Computed values

compound; symmetry; case; functional; remark; surface energy [J/m²]; experiment
Ba2BiTaO6; C2/m; (010) surface, 6.0 Å film; AM05; doubtful: it includes the strain energy of another functional's geometry; 0.61; -
rhombohedral ordered Ga0.5Al0.5P0.5Sb0.5 (11-20) surface; No. 160; film thickness 4.1 Å; DFT-PBEsol; doubtful: it includes the strain energy of another functional's geometry; 0.54; -
B3 MgO (110) surface; -; film thickness 16.3 Å; DFT-PBE; -; 1.32; MgO (Fm-3m): mean surface energy = 1.2 J/m² (298 K)
ferroelectric NbLiO3 (11-20) surface; -; film thickness 5.1 Å; DFT (LDA); doubtful: it includes the strain energy of another functional's geometry; 1.33; -
monoclinic TaTiSiGe (010) surface; No. 8; film thickness 7.1 Å; PET-MAD-S 1.6 (machine-learned potential); -; 1.83; -
orthorhombic Zn2MgO3 (010) surface; No. 44; film thickness 14.5 Å; MACE-MPA-0 (machine-learned potential); -; 0.94; -
orthorhombic Zr2MgO5 (001) surface; No. 63; film thickness 15.6 Å; rigid-ion Morse (force field); -; 2.53; -
rock-salt MnO (001) surface; No. 225; film thickness 10.8 Å; SevenNet-0 (machine-learned potential); not the ground state; 0.55; -
tetragonal ordered Cd0.5Zn0.5Te (110) surface; No. 122; film thickness 4.5 Å; PBE+D3(BJ); -; 0.35; -
trigonal Pb2K2Si2O7 (10-10) surface; No. 147; film thickness 9.9 Å; MACE-MPA-0 (machine-learned potential); -; 0.37; -
trigonal Zn2SrN2 (11-20) surface; No. 164; film thickness 3.6 Å; PBE+D3; doubtful: it includes the strain energy of another functional's geometry; 1.28; -
tetragonal Ni2LuB2C (100) surface; No. 139; film thickness 8.7 Å; DFT-r2SCAN; doubtful: it includes the strain energy of another functional's geometry; 2.50; -
orthorhombic NiSi (001) surface; No. 59; film thickness 9.4 Å; PET-OMAD-S (machine-learned potential); -; 1.92; -
trigonal MoVN2 (10-10) surface; No. 164; film thickness 4.8 Å; PET-MAD-S 1.6 (machine-learned potential); -; 2.11; -
orthorhombic NiGe (100) surface; -; film thickness 5.3 Å; MACE-MPA-0 (machine-learned potential); -; 1.41; -
rhombohedral Al2Cu3Co (11-20) surface; No. 166; film thickness 3.9 Å; PET-OMat-S (machine-learned potential); -; 1.05; -
RuP; Pnma; (100) surface, 11.0 Å film; DFT (LDA); doubtful: it includes the strain energy of another functional's geometry; 2.64; -
WCu; P4/mmm; (110) surface, 3.7 Å film; DFT-PBE; -; 2.08; -
tetragonal Cu2BaAs2 (101) surface; No. 139; film thickness 7.9 Å; DFT-r2SCAN; -; 0.62; -
In2NP; Pmn21; (100) surface, 7.6 Å film; DFT-PBE; doubtful: it includes the strain energy of another functional's geometry; 0.66; -
α-Fe (111) surface; -; film thickness 4.8 Å; optB88-vdW; doubtful: it includes the strain energy of another functional's geometry; 3.19; Fe (bcc, Im-3m): mean surface energy = 2.1 J/m²
zinc-blende GaP; F-43m; (110) surface, 3.8 Å film; DFT-PBEsol; -; 0.70; surface energy = 1.9 J/m² (zinc-blende, (110) face)
orthorhombic SnTi3 (001) surface; -; film thickness 4.7 Å; PW91; doubtful: it includes the strain energy of another functional's geometry; 1.57; -
trigonal C2Si (11-20) surface; No. 156; film thickness 4.4 Å; MACE-MPA-0 (machine-learned potential); -; 1.39; -